Within HSE, a neutral vacancy on the Al sublattice (14-fold site) in tetragonal Al6CoRu5 (P4/mmm, #123) (vs. pure elements, 24 atoms/cell) (remark: doubtful: it includes the strain energy of another functional's geometry) is found to have an energy of formation of 5.5 eV.
hexagonal C2Mo3N2Ta (11-20) (P-6m2, #187) (5.8 Å thin film) was studied in PET-OMAD-S (machine-learned potential), where its surface energy σ equals 2.8 J/m^2.
Within r²SCAN+rVV10, a Ca atom occupying a Mg lattice site in monoclinic MgRb2Se4Zn2 (C2/m, #12) (site fraction 1/4) is found to have a theoretical maximum gap around the Fermi energy of 2.419 eV and a theoretical electronic gap between occupied and empty levels of 2.419 eV.
A neutral Fe vacancy (next to 3 Co and 5 Fe) in Fe6Co (R-3m) (28-atom cell, Co-rich) was studied in GGA-PBEsol, where its energy of formation equals 2.4 eV.
Within BEEF-vdW, the (0001) surface of TiCo3 (R-3m) (18.4 Å film) (remark: doubtful) is found to have a net spin moment of 0.7 μB per atom.
HfAgZn (P4/nmm) was studied in SevenNet-0 (machine-learned potential) (remark: doubtful: it relaxed to a cell whose proportions differ from the given one's by over 8%), where its enthalpy of formation equals -0.1 eV/atom.
Within HSEsol, hexagonal C8La (10-10) (P6/mmm, #191) (8.6 Å thin film) is found to have a theoretical band-gap energy of 0.0 eV.
Within r²SCAN, tetragonal AlLa5Se8 (I-4, #82) (remark: doubtful) is found to have a theoretical maximum gap around the Fermi energy of 0.722 eV.
An O atom occupying a F lattice site (site 2 of 2) in monoclinic F6LiV (C2/m, #12) (16.7% O substitution) was studied in TASK, where its net spin magnetic moment per cell equals 1 μB and its largest single-site spin moment (m_max) equals 0.830 μB.
Within GGA-PBEsol, trigonal NbNi2TiZn2 (P-3m1, #164) (remark: without LO-TO splitting) is found to have a highest-frequency Γ mode without LO–TO splitting of 318 cm^-1.
Within HSE, a Rh atom occupying a Re lattice site in cubic ReSTe (F-43m, #216) (site fraction 1/16) (remark: doubtful: it includes the strain energy of another functional's geometry) is found to have an energy of substitution of 0.8 eV.
hexagonal CScTeY (P63mc, #186) was studied in PET-OMAD-S (machine-learned potential), where its softest optical mode frequency at q = 0 (negative if unstable) equals 78.28 cm^-1.
Within r²SCAN, a Cu atom occupying a Zn lattice site (site 2 of 2) in tetragonal ordered ZnSn0.5Ge0.5P2 (I-4, #82) (6.25% Cu substitution) is found to have a length of lattice vector a of 5.534 Å, a lattice constant c of 11.04 Å, an average distance from the dopant site to its 4 nearest neighbors of 2.294 Å and a change in average atomic volume of -0.506 %.
Within HSE06+D3, an ultrathin sheet of rhombohedral indium(II) sulfide (R-3m, #166) (layer count 2) is found to have a theoretical band-gap energy of 2.2 eV. Measurements on bulk InS (β, orthorhombic, Pnnm) find a band gap of 2.07 eV (indirect).
trigonal CCrMo (11-20) (P3m1, #156) (5.9 Å thin film) was studied in TASK, where its net spin moment equals 0.8 μB per atom.
Within r²SCAN, As substituting for Se in BaAl2S2Se2 (Cccm) (25% As) is found to have a net spin magnetic moment per cell of 1 μB and a largest single-site spin moment (m_max) of 0.416 μB.